Calculated properties

compound	space group	system	method	remark	result
Ge(111), with one H on each top Ge atom, after adsorbing 21.7 O per nm²	-	reaction O(g) → O(surface), 1.25 nm² cell	rev-vdW-DF2//r2SCAN+rVV10	r2SCAN+rVV10 missed its lab check on metals; a rebuilt layer, which a real surface needn't reach	mean reaction energy between zero coverage and this coverage -5.59 eV
In-Ga-Zn oxide (amorphous, 2:3:1 metal atomic ratio)	-	O atom (neighbours In at 2.08 Å (which has 4 O), In at 2.10 Å (6 O), In at 2.15 Å (5 O); 2.6 Å from the defect) at an O vacancy holding two H (charge 0; as two H on metals; the missing O was bonded to 2 In and 2 Ga; nearest metals Ga at 2.2 Å, In at 2.3 Å, In at 2.4 Å, Ga at 2.5 Å and In at 3.4 Å)	HSE06 on r2SCAN geometries	such values missed their lab check; a learned potential made the glass	NQCC C_Q for ¹⁷O 5.16 MHz; EFG asymmetry parameter η 0.19
5-atom W cluster on the bare IrO2(110) surface	-	lowest form found, unreacted with the surface	r2SCAN+rVV10	this method missed its lab check; may include a change of the surface itself; rests on an intact structure that is metastable against reacting with the surface; the thin slab distorts	average adatom–adatom binding energy per atom of the cluster, isolated-adatom reference (positive = attractive) 0.37 eV
anatase TiO2:Gd,Ta (1 Gd and 1 Ta at Ti sites, 16-formula-unit cell)	-	lowest arrangement found, stress-free, space group P1, the ideal anatase cell's axes a ≤ b	PBEsol	not checked against measurements; includes local shifts around the defects	average polar shift of Ti in the a direction 0.016 angstrom; average polar displacement of Ti along b 0.009 angstrom; average c-axis polar displacement of titanium atoms 0.007 angstrom
ferroelectric orthorhombic HfO2	-	Mg replacing Hf adjacent to N replacing O (Mg_Hf–N_O), charge +3, at a 3-fold site of O, C1 symmetry, local vibrational mode: the highest of 3	PBEsol at r2SCAN's lattice	its lab check passed, but had no case like this	harmonic vibrational wavenumber 1264 1/cm
wurtzite GaN	P63mc	As replacing N adjacent to Zn replacing Ga (As_N–Zn_Ga), charge 0, spin 1/2, about Cs symmetry, nucleus: Ga with 3 N at 1.92 to 1.94 Å and 1 As at 2.28 Å, 2.28 Å from the atom with the most spin, mean of 2 alike	HSE06	the isotropic part lacks core polarization	principal value of A(⁶⁹Ga) closest to zero -33.0 MHz; gallium-69 hyperfine parameter along the principal axis of second-strongest coupling -44.4 MHz; ⁶⁹Ga principal hyperfine coupling constant (largest in magnitude) -45.6 MHz
InAlP2	P-4m2	K replacing In (K_In)	DD-RSH-CAM	-	(0/+) thermodynamic transition level above the valence band edge 0.52 eV; donor ionization energy (0/+) 1.85 eV; acceptor ionization energy (−/0) 0.90 eV; (−/0) thermodynamic transition level below the conduction band edge 1.47 eV; (2−/−) thermodynamic transition level above the valence band edge 1.30 eV; (2−/−) thermodynamic transition level below the conduction band edge 1.08 eV
beta-Si3N4 (0001) (clean surface)	-	O atom (bonded to C; O-C 1.16 Å) of intact adsorbed dicobalt hexacarbonyl tert-butylacetylene, coverage 0.67 per nm²	r2SCAN+rVV10	the surface is metastable, as it has a lower form; partly dissociated, with a bond stretched by over 18%; at best metastable, as a reacted form is lower; a bond of the surface opens	vertical offset Δz from the highest non-H atom of the pre-adsorption surface 3.3 angstrom